compound  space group  case  functional  remark  result
PrCuO3  R-3c, no. 167  shear strain of +1.12% between the [11-20] and [0001] directions  DFT (PBEsol)  -  mean nearest-neighbor separation 2.021 Å; shortest Pr nearest-neighbour distance 2.225 Å; first-shell Pr bond distance (max.) 2.231 Å
TlPbIBr2  Cmc2_1, no. 36  keeping the CsPbIBr2 lattice  hybrid DFT (HSE06)  -  mean nearest-neighbor separation 3.125 Å; mean Tl-site bond distance (CN = 8) 3.790 Å
scheelite-type lutetium vanadate  I4_1/a, no. 88  shear strain of +0.75% between the [001] and [100] directions  DFT (r2SCAN)  -  mean nearest-neighbor separation 1.824 Å; shortest V nearest-neighbour distance 1.728 Å; first-shell V bond distance (max.) 1.730 Å
LaRuSi2  Cmcm, no. 63  keeping the LaFeSi2 lattice  DFT (PBEsol)  -  mean nearest-neighbor separation 2.519 Å; mean Ru-site bond distance (CN = 4) 2.330 Å
Nb4Ni3Rh5  Pm, no. 6  keeping the Nb4Co5Ni3 lattice  DFT (r2SCAN)  -  mean nearest-neighbor separation 2.395 Å; mean Rh-site bond distance (CN = 6) 2.422 Å
BaCaAl2O5  Cm, no. 8  keeping the SrCaAl2O5 lattice  DFT (PBEsol)  -  mean nearest-neighbor separation 1.938 Å; mean Ba-site bond distance (CN = 8) 2.652 Å
V8O15  P-1, no. 2  ε = +2.25% along [010], all other strain components zero  DFT (r2SCAN)  -  mean nearest-neighbor separation 1.859 Å; shortest V nearest-neighbour distance 1.732 Å; first-shell V bond distance (max.) 2.154 Å
Y6P3As2Bi  C2/m, no. 12  keeping the La6P3As2Bi lattice  DFT (r2SCAN)  -  mean nearest-neighbor separation 2.991 Å; mean Y-site bond distance (CN = 6) 3.105 Å
AgCO3  R-3c, no. 167  ε_biax = +3% in the (0001) plane, all other strains zero  DFT (r2SCAN)  -  mean nearest-neighbor separation 1.504 Å; shortest Ag nearest-neighbour distance 2.359 Å; first-shell Ag bond distance (max.) 2.359 Å
Zr4VMo5Ir2  Amm2, no. 38  shear strain of +1.2% between the [100] and [001] directions  DFT (r2SCAN)  -  mean nearest-neighbor separation 2.712 Å; shortest Zr nearest-neighbour distance 2.985 Å; first-shell Zr bond distance (max.) 3.462 Å
HfAg3  Pm-3m, no. 221  keeping the VAg3 lattice  DFT (r2SCAN)  -  mean nearest-neighbor separation 2.904 Å; mean Hf-site bond distance (CN = 12) 2.904 Å
TaCo4Al5  P4/mmm  +1% biaxial strain in the (001) plane, other dimensions held  DFT (r2SCAN)  -  mean nearest-neighbor separation 2.502 Å; shortest Al nearest-neighbour distance 2.460 Å; first-shell Al bond distance (max.) 2.469 Å
U2RuGa8  P4/mmm, no. 123  ε = +2.4% along [001], all other strain components zero  DFT (PBEsol)  not the ground state  mean nearest-neighbor separation 2.770 Å; shortest U nearest-neighbour distance 2.960 Å; first-shell U bond distance (max.) 3.433 Å
ZrTi7Au2Ag2  I4mm, no. 107  ε_biax = +2.25% in the (001) plane, all other strains zero  DFT (r2SCAN)  -  mean nearest-neighbor separation 2.870 Å; shortest Zr nearest-neighbour distance 2.971 Å; first-shell Zr bond distance (max.) 3.091 Å
Si2CGe  Cm, no. 8  ε_biax = +1.5% in the (001) plane, all other strains zero  DFT (r2SCAN)  -  mean nearest-neighbor separation 2.079 Å; shortest Si nearest-neighbour distance 1.879 Å; first-shell Si bond distance (max.) 2.337 Å
YAgSi  P-62m, no. 189  keeping the LuAgSi lattice  DFT (r2SCAN)  -  mean nearest-neighbor separation 2.730 Å; mean Y-site bond distance (CN = 15) 3.208 Å
W2V2STe7  P3m1  +2% biaxial strain in the (0001) plane, other dimensions held  r²SCAN+rVV10  -  mean nearest-neighbor separation 2.682 Å; shortest Te nearest-neighbour distance 2.705 Å; first-shell Te bond distance (max.) 2.755 Å
Sc3BiN  Pm-3m, no. 221  keeping the Sc3InN lattice  DFT (r2SCAN)  -  mean nearest-neighbor separation 2.412 Å; mean Bi-site bond distance (CN = 12) 3.150 Å
InSbSe2  R3m, no. 160  keeping the InSbS2 lattice  r²SCAN+rVV10  -  mean nearest-neighbor separation 2.874 Å; average Se-site bond length (first coordination sphere) 2.894 Å
Ba4SiBr4  C2/m, no. 12  keeping the Ba4SiCl4 lattice  DFT (PBEsol)  -  mean nearest-neighbor separation 3.173 Å; average Br-site bond length (first coordination sphere) 3.270 Å
Sr2HfNiO6  P4/mmm, no. 123  ε_biax = -2.25% in the (110) plane, all other strains zero  DFT (r2SCAN)  -  mean nearest-neighbor separation 2.057 Å; shortest Sr nearest-neighbour distance 2.650 Å; first-shell Sr bond distance (max.) 2.845 Å
HfS5  Cmcm, no. 63  keeping the TiS5 lattice  r²SCAN+D3(BJ)  -  mean nearest-neighbor separation 2.281 Å; mean Hf-site bond distance (CN = 8) 2.540 Å
MgSc2Ir  P4/mmm, no. 123  ε_biax = +1% in the (110) plane, all other strains zero  DFT (r2SCAN)  -  mean nearest-neighbor separation 2.869 Å; shortest Ir nearest-neighbour distance 2.774 Å; first-shell Ir bond distance (max.) 2.792 Å
Ge3TeSeS4  -  freestanding sheet, keeping the Sn3TeSeS4 lattice  DFT (r2SCAN)  -  mean nearest-neighbor separation 2.480 Å; z_max − z_min of the atomic positions 3.079 Å; mean Ge-site bond distance (CN = 6) 2.582 Å